Calculated properties

clean W(110) surface, reaction pyrrole → NC4H4* + H* (by N-H scission), 1.13 nm² cell, gas at 10 Pa | transition-state theory on optB88-vdW//r²SCAN+rVV10 (remark: r2SCAN+rVV10 missed its lab check on sticking probabilities; assumes that the H is carried off; with estimated vibrations) | log10 of the net rate per site in s⁻¹, ignoring competing reactions (150 °C): 2.3 | log10 of the net rate per site in s⁻¹, ignoring competing reactions (250 °C): 4.1 | log10 of the net rate per site in s⁻¹, ignoring competing reactions (350 °C): 4.4 | log10 of the net rate per site in s⁻¹, ignoring competing reactions (450 °C): 4.4
clean Ru(0001) surface, reaction HfI4 → HfI3* + I* at a full inhibitor layer of acetylacetone (enol) (bound by Hacac → C5H7O2* + ½ H2; 2.5 per nm²), less one molecule per cell,, 1.57 nm² cell, gas at 10 Pa | transition-state theory on rev-vdW-DF2//r²SCAN+rVV10 (remark: not checked against measurements; from a constrained structure, not a true saddle; the inhibitors move aside, over an unknown barrier; with estimated vibrations) | log10 of the net rate per site in s⁻¹, ignoring competing reactions (150 °C): 4.0 | log10 of the net rate per site in s⁻¹, ignoring competing reactions (250 °C): 3.9 | log10 of the net rate per site in s⁻¹, ignoring competing reactions (350 °C): 3.9
clean C54-TiSi2(001) surface, reaction Hf(NMe2)4 → C8H23HfN4* + H* (by C-H scission; Hf(NMe2)4 = tetrakis(dimethylamido)hafnium) at a full inhibitor layer of butanethiol (bound by BuSH → C4H9S* + H*; 5.1 per nm²), less one molecule per cell,, 1.57 nm² cell, gas at 10 Pa | transition-state theory on rev-vdW-DF2//r²SCAN+rVV10 (remark: not checked against measurements; a product has no bond to the surface, and might desorb; an unconfirmed saddle; assumes that the H is carried off; the slab has a lower form; with estimated vibrations) | log10 of the net rate per site in s⁻¹, ignoring competing reactions (150 °C): -26.9 | log10 of the net rate per site in s⁻¹, ignoring competing reactions (250 °C): -23.2 | log10 of the net rate per site in s⁻¹, ignoring competing reactions (350 °C): -20.6
amorphous Si3N4 with 4.3 F and 4.3 NH per nm², reaction N-H* + SiMe3(NMe2) → N-SiMe3* + HNMe2 (SiMe3(NMe2) = (dimethylamino)trimethylsilane), 1.16 nm² cell, gas at 10 Pa | transition-state theory on rev-vdW-DF2//r²SCAN+rVV10 (remark: this method missed its lab check on sticking probabilities; its edge-sharing tetrahedra may be unusually reactive; one patch of a glass that a learned potential made; the slab has a lower form) | log10 of the net rate per site in s⁻¹, ignoring competing reactions (150 °C): -8.6 | log10 of the net rate per site in s⁻¹, ignoring competing reactions (250 °C): -7.4 | log10 of the net rate per site in s⁻¹, ignoring competing reactions (350 °C): -6.5 | log10 of the net rate per site in s⁻¹, ignoring competing reactions (450 °C): -5.9
methylated a-SiO2 slab modeling SiOCH, bearing 2.8 Si-CH3 groups and 1.4 OH groups per nm², reaction [C7H5O2]* + Ru(EtCp)2 → EtCp* + [C7H5O2]Ru(EtCp) (Ru(EtCp)2 = bis(ethylcyclopentadienyl)ruthenium) at a full inhibitor layer of benzoic acid (bound by PhCOOH + OH* → C7H5O2* + H2O; 0.7 per nm²), 1.45 nm² cell, gas at 10 Pa | transition-state theory on r²SCAN+rVV10 (remark: not checked against measurements; a higher saddle may lie on the way; from a constrained structure, not a true saddle; one patch of a glass that a learned potential made; the slab may have a lower form; with estimated vibrations) | log10 of the net rate per site in s⁻¹, ignoring competing reactions (150 °C): -40.0 | log10 of the net rate per site in s⁻¹, ignoring competing reactions (250 °C): -32.6 | log10 of the net rate per site in s⁻¹, ignoring competing reactions (350 °C): -27.5
a-HfO2 with a surface OH coverage of 6.7 per nm², reaction C5H13O2Si* + H2 → C5H14O2Si + H* at a full inhibitor layer of trimethoxy(propyl)silane (bound by Si(nPr)(OMe)3 + H* → SiC5H13O2* + CH4O; 2.5 per nm²), 1.19 nm² cell, gas at 10 Pa | transition-state theory on HSE06-D3(BJ)//r²SCAN+rVV10 (remark: r2SCAN+rVV10 missed its lab check on layers' densities and losses; a higher saddle may lie on the way; one patch of a glass that a learned potential made; the loss may only thin the layer; the reference surface relaxed to a lower form) | log10 of the net rate per site in s⁻¹, ignoring competing reactions (150 °C): -21.3 | log10 of the net rate per site in s⁻¹, ignoring competing reactions (250 °C): -16.9 | log10 of the net rate per site in s⁻¹, ignoring competing reactions (350 °C): -13.9 | log10 of the net rate per site in s⁻¹, ignoring competing reactions (450 °C): -11.8
amorphous Al2O3 with 7.2 OH per nm², reaction O-H* + MoCp2H2 → O-MoH2(C5H5)* + CpH (MoCp2H2 = bis(cyclopentadienyl)dihydridomolybdenum) at a full inhibitor layer of acetylacetone (enol) (bound by Hacac + OH* → C5H7O2* + H2O; 3.6 per nm²), 1.11 nm² cell, gas at 10 Pa | transition-state theory on optB88-vdW//r²SCAN+rVV10 (remark: not checked against measurements; from a constrained structure, not a true saddle; one patch of a glass that a learned potential made; the final products' energy is unknown; the slab has a lower form; with estimated vibrations) | log10 of the net rate per site in s⁻¹, ignoring competing reactions (150 °C): -48.3 | log10 of the net rate per site in s⁻¹, ignoring competing reactions (250 °C): -39.3 | log10 of the net rate per site in s⁻¹, ignoring competing reactions (350 °C): -33.1
a-Ta2O5 with a surface OH coverage of 4.7 per nm², reaction C3H9OSi* + H* → C3H10OSi at a full inhibitor layer of (dimethylamino)trimethylsilane (bound by SiMe3(NMe2) + H* → SiC3H9* + C2H7N; 3.9 per nm²), 1.27 nm² cell | transition-state theory on optB88-vdW//r²SCAN+rVV10 (remark: r2SCAN+rVV10 missed its lab check on layers' densities and losses; one patch of a glass that a learned potential made; the loss may only thin the layer; the slab has a lower form) | log10 of the net rate per site in s⁻¹, ignoring competing reactions (150 °C): 0.5 | log10 of the net rate per site in s⁻¹, ignoring competing reactions (250 °C): 2.8 | log10 of the net rate per site in s⁻¹, ignoring competing reactions (350 °C): 4.4 | log10 of the net rate per site in s⁻¹, ignoring competing reactions (450 °C): 5.6
Cu2O(100) with bridging OH at an areal density of 5.6/nm², standing in for copper's native oxide, reaction O-H* + MoO2Br2 → O-MoOBr2(OH)*, 1.43 nm² cell, gas at 10 Pa | transition-state theory on rev-vdW-DF2//r²SCAN+rVV10 (remark: this method missed its lab check on sticking probabilities; an electron probably moves on adsorption; its electronic state is in doubt; the product can fall back, so it assumes a further step that takes 1 s; with estimated vibrations) | log10 of the net rate per site in s⁻¹, ignoring competing reactions (150 °C): -2.8 | log10 of the net rate per site in s⁻¹, ignoring competing reactions (250 °C): -2.9 | log10 of the net rate per site in s⁻¹, ignoring competing reactions (350 °C): -4.5 | log10 of the net rate per site in s⁻¹, ignoring competing reactions (450 °C): -5.7
clean Cu(111) surface, reaction HfCp(NMe2)3 → Hf(C5H5)(NMe2)2* + NMe2* (HfCp(NMe2)3 = (cyclopentadienyl)tris(dimethylamido)hafnium) at a full inhibitor layer of CF3COOH (bound by CF3COOH → C2O2F3* + ½ H2; 6.1 per nm²), less one molecule per cell,, 1.48 nm² cell, gas at 10 Pa | transition-state theory on optB88-vdW//r²SCAN+rVV10 (remark: not checked against measurements; a surface atom is drawn up, over an unknown barrier; from a constrained structure, not a true saddle; the adsorbed precursor is ionized, so this holds only at about one per cell; the inhibitors move aside, over an unknown barrier; the product can fall back, so it assumes a further step that takes 1 s; with estimated vibrations) | log10 of the net rate per site in s⁻¹, ignoring competing reactions (150 °C): -9.5 | log10 of the net rate per site in s⁻¹, ignoring competing reactions (250 °C): -10.9 | log10 of the net rate per site in s⁻¹, ignoring competing reactions (350 °C): -11.9
bare Mo(110), reaction [C4H9S]* + SiH2(NEt2)2 → NEt2* + [C4H9S]SiH2(NEt2) (SiH2(NEt2)2 = bis(diethylamino)silane) at a full inhibitor layer of butanethiol (bound by BuSH → C4H9S* + ½ H2; 5.9 per nm²), 1.54 nm² cell, gas at 10 Pa | transition-state theory on r²SCAN+rVV10 (remark: not checked against measurements; a structure isn't fully relaxed; from a constrained structure, not a true saddle; the final products' energy is unknown; with estimated vibrations) | log10 of the net rate per site in s⁻¹, ignoring competing reactions (150 °C): -85.8 | log10 of the net rate per site in s⁻¹, ignoring competing reactions (250 °C): -70.1 | log10 of the net rate per site in s⁻¹, ignoring competing reactions (350 °C): -59.3
bare (100) face of TiN, reaction Mo(NtBu)2(NMe2)2 → Mo(NtBu)2(NMe2)* + NMe2* (Mo(NtBu)2(NMe2)2 = bis(tert-butylimido)bis(dimethylamido)molybdenum) at a full inhibitor layer of bis(dimethylamino)dimethylsilane (bound by SiMe2(NMe2)2 → SiC4H12N* + C2H6N*; 1.1 per nm²), 1.78 nm² cell, gas at 10 Pa | transition-state theory on rev-vdW-DF2//r²SCAN+rVV10 (remark: not checked against measurements; a product has no bond to the surface, and might desorb; the product can fall back, so it assumes a further step that takes 1 s; with estimated vibrations) | log10 of the net rate per site in s⁻¹, ignoring competing reactions (150 °C): -21.4 | log10 of the net rate per site in s⁻¹, ignoring competing reactions (250 °C): -21.0 | log10 of the net rate per site in s⁻¹, ignoring competing reactions (350 °C): -20.7